First-principles data

Calculations on Ga2Mo2C (P63/mmc) with r2SCAN yield a strain at the best match to AlN(0001) that keeps its symmetry of 1.9 %, a smallest cell that fits AlN(0001) within 2% of 8 Å², a strain at the best simple match to AlN(0001) that keeps its symmetry of 1.9 % and a strain at the best simple match to AlN(0001) of 1.9 %.